compound & space group & case & theory & remark & result \\
\hline
Ti$_{2}$Ru$_{3}$As$_{2}$ & No. 160 & point defect $\mathrm{C_{As}}$, 3a site, fractional coordinates 0, 0, 0.25, growth limit where the defect forms most readily & r2SCAN with HSE06 band edges & - & ΔE$_{f}$(q = 0) with the Fermi energy at the VBM 3.77 eV; ΔE$_{f}$(q = -1) with the Fermi energy at the VBM 3.78 eV \\
ordered Sr$_{2.5}$Ca$_{0.5}$AlO$_{4}$F & No. 42 & point defect $\mathrm{V_{O}}$, 8c site (0, 0.15, 0.48) & DD-RSH-CAM & further charges may be stable & (2+/0) CTL above the VBM 4.72 eV; (2+/0) CTL below the CBM 3.09 eV \\
GeAs$_{4}$Se$_{7}$ & No. 164 & (0001) face, terminated by Se over As, Se and Ge, from the bulk band edges & r2SCAN+rVV10 & - & ionisation energy 5.18 eV \\
K$_{2}$AuSb & No. 63 & (310) face, terminated by Sb over 2 K & r2SCAN+rVV10 & - & offset of occupied surface levels above the VB edge 0.25 eV; unoccupied surface-state position below the conduction band edge 0.33 eV; azimuthally averaged tensile surface stress -0.3 N/m \\
MoSeS & No. 164 & point defect $\mathrm{V_{Mo}}$ & r2SCAN+rVV10 with HSE06 band edges & - & (2−/3−) CTL above the VBM 1.19 eV; (2−/3−) CTL below the CBM 0.07 eV \\
SrNdCuS3 & Pnma & (001) surface, ending in Sr over S, from the bulk band edges & DFT-HSE06 & 4f levels left out & ionisation energy 3.69 eV \\
Na$_{2}$S·5H$_{2}$O & No. 63 & - & DFT-HSE06 & - & calculated E$_{g}$ (monolayer) 3.21 eV \\
hexagonal close-packed Y & - & (0001) face, terminated by Y over Y & DFT-r2SCAN & - & Δz of surface Y (positive away from the slab center) -0.06 angstrom \\
beta-ZnP$_{2}$ & No. 14 & (001) face, terminated by ZnP over ZnP and P, from the bulk band edges & DFT-r2SCAN & - & ionisation energy 4.82 eV \\
ZnTe & F-43m & Al on Zn's site next to a vacancy of Te & DFT-r2SCAN & Al_Zn–v_Te can rearrange into a lower defect; v_Te can rearrange into a lower defect & pair binding energy for $\mathrm{Al_{Zn}}^{+}$ + $\mathrm{V_{Te}}^{2+}$ ⇌ ($\mathrm{Al_{Zn}}$-$\mathrm{V_{Te}}$)$^{3+}$ (isolated defects minus complex) -1.12 eV; pair binding energy for $\mathrm{Al_{Zn}}^{+}$ + $\mathrm{V_{Te}}^{0}$ ⇌ ($\mathrm{Al_{Zn}}$-$\mathrm{V_{Te}}$)$^{+}$ (isolated defects minus complex) 0.14 eV \\
Th2AlH4 & I4/mcm & (101) surface, ending in H over H and, on the other side, ending in Th over H & DFT-r2SCAN & - & averaged surface energy E$_{surf}$ 1.14 J/m2; average of the principal surface stresses (mean of both faces, tension positive) 0.4 N/m \\
Bi4GeTe7 & P-3m1 & Te vacancy, site 2d at 1/3 2/3 0.65 & DD-RSH-CAM & further charges may be stable & (2+/0) CTL above the VBM 0.44 eV; (2+/0) CTL below the CBM 0.35 eV; (0/2−) CTL above the VBM 0.64 eV; (0/2−) CTL below the CBM 0.14 eV \\
SrMg2S3 & P-3m1 & S vacancy, site 1b at 0 0 0.5 & r2SCAN with HSE06 band edges & further charges may be stable & no. of unpaired electrons for defect charge +2 0.00; no. of unpaired electrons for defect charge +1 1; no. of unpaired electrons for defect charge 0 0.00 \\
Ho$_{6}$CoTe$_{2}$ & No. 189 & point defect $\mathrm{V_{Te}}^{0}$, in the tellurium-rich limit & r2SCAN+rVV10 & - & E$_{form}$ 4.59 eV \\
Ca$_{2}$GaNbO$_{6}$ & No. 12 & (111) face, terminated by 2 O over O, from the bulk band edges & DFT-HSE06 & - & EA 2.55 eV \\
chalcopyrite AgGaSe2 & I-42d & Ga on Se's site & r2SCAN with HSE06 band edges & further charges may be stable & (3+/+) CTL above the VBM 0.03 eV; (3+/+) CTL below the CBM 1.37 eV; (+/0) CTL above the VBM 0.81 eV; (+/0) CTL below the CBM 0.59 eV; (0/−) CTL above the VBM 1.12 eV; (0/−) CTL below the CBM 0.27 eV \\
C$_{12}$H$_{16}$CaK$_{2}$N$_{12}$O$_{16}$ & No. 12 & point defect $\mathrm{V_{N}}$, at (x, y, z) = (0, 0.15, 0), Wyckoff 4g & DFT-HSE06 & further charges may be stable & (+/0) CTL above the VBM 3.18 eV; (+/0) CTL below the CBM 3.02 eV; (0/−) CTL above the VBM 5.12 eV; (0/−) CTL below the CBM 1.08 eV \\
h-BN & P63/mmc & B on N's site next to Mg on B's site & PBE0 & B_N–Mg_B(+3) may not be converged & (3+/2+) CTL above the VBM 1.75 eV \\
TmNiBi & F-43m & (100) surface, ending in Ni over TmBi & DFT-r2SCAN & - & work function 3.39 eV \\
Ba$_{2}$BiInS$_{5}$ & No. 36 & point defect $\mathrm{Bi_{In}}$, at the defect's most favorable μ limit & r2SCAN+rVV10 with HSE06 band edges & further charges may be stable & defect formation energy at mid-gap 0.14 eV \\
AlCr$_{5}$Se$_{8}$ & No. 216 & (111) face, terminated by half a layer of Cr over Al, from the bulk band edges & DFT-HSE06 & - & ionisation energy 5.20 eV \\
HfCo$_{6}$Ge$_{6}$ & No. 191 & (0001) face, terminated by half a layer of Ge over Ge & DFT-r2SCAN & - & azimuthally averaged tensile surface stress 1.8 N/m \\
B3 BeS & - & point defect $\mathrm{S_{i}}$ & r2SCAN with HSE06 band edges & - & (2+/+) CTL above the VBM 0.38 eV; (2+/+) CTL below the CBM 3.71 eV; (+/0) CTL above the VBM 0.88 eV; (+/0) CTL below the CBM 3.21 eV \\
V5Sb4 & I4/m & V migration by the vacancy mechanism, path: the easiest & r2SCAN on a learned potential's paths & - & activation energy for migration 2.08 eV \\